DFT results

compound  symmetry  system  method  remark  IP [eV]
CsTe3TmZn(010)  #63  -  r²SCAN+rVV10  4f levels left out  2.59
Ba2CuF6(311)  #64  -  r²SCAN+U+rVV10  -  6.90
AgO4ScSr2(110)  #123  -  r²SCAN  -  5.29
Sr8Hf7TiN16  C2/m  (12-1) surface  r²SCAN  -  2.90
BaCuScTe3(130)  #63  -  r²SCAN  -  4.12
BaMgO2(130)  #63  -  r²SCAN  -  3.57
Cu2S2Se2SiZn(010)  #31  -  r²SCAN  -  5.05
F4MnSn(001)  #2  -  r²SCAN+U  -  5.81
AsCs2Te3(11-1)  #14  -  r²SCAN+rVV10  -  3.80
Cu2Te3Zr(20-1)  #12  -  r²SCAN  -  4.75
La4O12ThTi2(11-2)  #12  -  r²SCAN  -  5.54
PrZnSbO  P4/nmm  (102) surface  r²SCAN+rVV10  4f levels left out  3.58
Cd2In2O5  R3m  (11-20) surface  r²SCAN  -  5.80
BiLaOSe2(001)  #129  -  r²SCAN+rVV10  -  5.37
As2Bi4Se3(0001)  #164  -  r²SCAN+rVV10  -  5.87
Cd2SiTe4  I-42m  (101) surface  r²SCAN  -  5.51
BeCu2Se4Si(102)  #121  -  r²SCAN  -  5.23
ZrNCl  R-3m  (0001) surface  r²SCAN+D4  -  6.88
HNa2O5PZn(100)  #14  -  r²SCAN  -  6.71
B2InO6Sc(10-14)  #148  -  r²SCAN  -  7.07
Hg2Te3Zn(010)  #44  -  r²SCAN+rVV10  -  5.17
Y5Mo2O12  C2/m  (11-2) surface  r²SCAN  -  4.10
CdLi2P2Zn(11-20)  #160  -  r²SCAN  -  4.32
Sc2Si2O7 (scandium pyrosilicate)  #14  (10-2)-oriented surface  r²SCAN  -  7.40
Sr4Zr3O10  Pbca  (001) surface  r²SCAN  -  4.38
Al4BaO12Sb2(110)  #87  -  r²SCAN  -  5.96
orthorhombic potassium sulfocyanate(112)  -  -  r²SCAN  -  5.62
alpha-cobalt(II) metavanadate(201)  #12  -  r²SCAN+U+rVV10  -  8.00
RbBiSiS4  P21/c  (001) surface  r²SCAN  -  4.26
chalcopyrite InGaP2  I-42d  (110) surface  r²SCAN  -  5.48
Ga2O5Zn2(10-10)  #194  -  r²SCAN  -  6.23
GaO5SrTa(10-2)  #15  -  r²SCAN  -  6.86